Calculated properties

A neutral nitrogen monovacancy (V_N) (site 8 of 8) in Ga₂N₈Sc₅Y [Cm] (pure-element reservoirs, 48-atom supercell) was studied in PBEsol, where its E_f equals 3.74 eV.
Within r2SCAN, platinum replacing molybdenum (Pt_Mo) in A15 Mo₃Sn (1/24 substitution) is found to have an electronic density of states near the Fermi level (within about 0.4 eV) of 0.602 states/eV per atom.